Simulation summary

Compound; Symmetry; Theory; Result; experiment
Ti3CSb; Cmcm; r²SCAN; "density 6.02 g cm⁻³; energy above the lowest-energy combination of other phases -27 meV/atom; cohesive energy E_c 5.60 eV per atom; total density of states (TDOS) at E_F 0.56 per eV per atom"; -
hafnium cobalt boride HfCo3B2; P6/mmm; r²SCAN; "density 10.40 g cm⁻³; energy above the lowest-energy combination of other phases 47 meV/atom; cohesive energy E_c 5.98 eV per atom; total density of states (TDOS) at E_F 0.33 per eV per atom"; -
calcium platinum nitride Ca6Pt2N; P21/c; r²SCAN; "density 4.63 g cm⁻³; energy above the lowest-energy combination of other phases 23 meV/atom; cohesive energy E_c 4.00 eV per atom; total density of states (TDOS) at E_F 0.45 per eV per atom"; -
PbAl2O4; Ama2; r²SCAN; "density 5.42 g cm⁻³; energy above the lowest-energy combination of other phases 6 meV/atom; cohesive energy E_c 5.77 eV per atom"; PbAl2O4 (P21): density 5640 kg/m³
orthorhombic CaZrO3; Pnma; r²SCAN+rVV10; "density 4.65 g cm⁻³; cohesive energy E_c 7.00 eV per atom"; density 4.621 g/cm³ (perovskite type, X-ray cell volume)
sodium molybdenum oxide Na2MoO4; Fd-3m; r²SCAN; "density 3.67 g cm⁻³; energy above the lowest-energy combination of other phases -103 meV/atom; cohesive energy E_c 4.97 eV per atom"; density 3.6 g/cm³ (cubic, H1_1 type)
HoClF2; Pnma; r²SCAN+rVV10; "density 6.89 g cm⁻³; energy above the lowest-energy combination of other phases 62 meV/atom"; -
hafnium nickel antimonide Hf6NiSb2; P-62m; r²SCAN+rVV10; "density 12.50 g cm⁻³; energy above the lowest-energy combination of other phases -68 meV/atom; cohesive energy E_c 6.19 eV per atom; total density of states (TDOS) at E_F 0.53 per eV per atom"; -